First-principles data

1. HfPdSi in No. 187: LDA N(E) within ~0.4 eV of EF 0.383 states/eV per atom
2. Re3FeB4 in Pm: r²SCAN N(E) within ~0.4 eV of EF 0.466 states/eV per atom, spin polarization near the Fermi level -19.86 %, maximum zone-centre vibrational frequency of the computational cell 780.9 cm-1, largest atomic spin magnetic moment 2.663 Bohr magnetons
3. Mo₅WH₆ in No. 189: LDA N(E) within ~0.4 eV of EF 0.468 states/eV per atom
4. Pb₄S₃Se₃Te₂ in No. 156: WC N(E) within ~0.4 eV of EF 0.531 states/eV per atom
5. Ta₂V₄N₃ in No. 12: LDA N(E) within ~0.4 eV of EF 0.586 states/eV per atom
6. AuPSe2 in P1: r²SCAN+D3(BJ) N(E) within ~0.4 eV of EF 0.169 states/eV per atom, maximum zone-centre vibrational frequency of the computational cell 503.1 cm-1
7. NbV₂ in No. 227: HSE N(E) within ~0.4 eV of EF 1.059 states/eV per atom
8. La₂Zr₂BiPb in No. 74: rev-vdW-DF2 N(E) within ~0.4 eV of EF 1.112 states/eV per atom
9. Co₂RhNi₃Cd₆ in No. 71, keeping the Co₂RhNi₃Zn₆ lattice: r²SCAN N(E) within ~0.4 eV of EF 0.575 states/eV per atom
10. TaNbRu₂ in No. 74: GGA-PBEsol N(E) within ~0.4 eV of EF 0.901 states/eV per atom, arithmetic mean of the Voigt and Reuss shear moduli 57.80 GPa, Young's modulus (Voigt–Reuss–Hill average) 161.6 GPa, maximum zone-centre vibrational frequency of the computational cell 235.5 cm-1, TaRu–NbRu mixing energy (Cmmm endmembers as reference) 0.402 meV/atom, νH 0.398
11. Cd₃Ir₂Ag in No. 123: r²SCAN N(E) within ~0.4 eV of EF 0.436 states/eV per atom, maximum zone-centre vibrational frequency of the computational cell 189.7 cm-1
12. ZnSi in No. 62: r²SCAN N(E) within ~0.4 eV of EF 0.225 states/eV per atom